Simulation summary

PBE0-1/3 run on Ba2RhVO6 (Fm-3m) finished: calculated band gap = 3.42 eV
r²SCAN+SOC run on hexagonal NaRh3B (P6/mmm) (remark: doubtful) finished: D(E) averaged from about 0.2 eV below to about 0.2 eV above EF = 0.915 states/eV per atom